When a sheet of GeBi2Te4 (space group R3m) (2 layers) is calculated with r2SCAN+rVV10 (remark: doubtful), the electron affinity is 4.2 eV. When the In2Ga2AlAs5 (11-20) surface (space group R3m, rhombohedral) (8.4 Å film) is calculated with DFT-PBE, the electron affinity is 4.0 eV. When the GaAl3S6 (010) surface (space group Cm, monoclinic) (3.6 Å film) is calculated with DFT-PBEsol, the electron affinity is 4.0 eV. When the MgZnO2 (11-20) surface (space group P3m1, trigonal) (6.6 Å film) is calculated with PBE+D3(BJ), the electron affinity is 3.6 eV.